At the PBE+D3 level, Mg2SiGeN4 in Pc (-0.75% biaxial strain in the (010) plane) shows a mean atomic volume of 11.4 A^3/atom.
At the PET-MAD-S 1.6 (machine-learned potential) level, GaAlAsSb in R3m (+1% biaxial strain in the (10-10) plane) shows a mean atomic volume of 26.2 A^3/atom.